With r²SCAN+U, we obtain for Co2BeO4 (Fd-3m, no. 227) a shear modulus of 148 GPa and a Young's modulus of 371 GPa.
With r²SCAN with the gap of HSE06, with independent particles, we obtain for ZrWMo2O8 (Cmc21) a film's extinction coefficient k at 633 nm of 0.00 and a film's refractive index n at 633 nm of 3.10.